Calculated properties

[MS0] Sr₂CdBi₂ (Cmc2₁, #36): formation energy = -0.78 eV per atom
[DFT (PBEsol)] Cd2MgSeTe2 (C2): formation energy = -0.52 eV per atom
[DFT (r2SCAN)] RbCdInBr₆ (P312, #149): formation energy = -1.38 eV per atom
[rVV10] Rh₃NiGa₂ (P3̄m1, #164) (remark: doubtful: it includes the strain energy of another functional's geometry): formation energy = -0.41 eV per atom
[PET-OMat-S (machine-learned potential)] CaRu₂Sb₂ (I4/mmm, #139): formation energy = -0.34 eV per atom
[r2SCAN+D3(BJ)-ATM] Zn₂GeTe₄ (I4̄2m, #121): formation energy = -0.31 eV per atom
[r2SCAN+D3(BJ)-ATM] rhombohedral aluminium trifluoride: formation energy = -3.88 eV per atom; vs measured: formation enthalpy = -1498.7 kJ/mol (298 K)
[MACE-MPA-0 (machine-learned potential)] CsAuCuTe2 (Cmme): formation energy = -0.45 eV per atom
[hybrid DFT (HSE06)] Cd₂Si₂AsP₃ (C2, #5): formation energy = -0.26 eV per atom
[DFT (PBEsol)] Ba₂CrTaSO₅ (I4mm, #107) (remark: not the ground state): formation energy = -2.49 eV per atom
[SevenNet-l3i5 (machine-learned potential)] Ag₃In₂GaO₆ (C2/m, #12): formation energy = -1.10 eV per atom
[PET-OMat-S (machine-learned potential)] Rb₂K₂SrCa₃Sb₄ (Fmm2, #42): formation energy = -0.78 eV per atom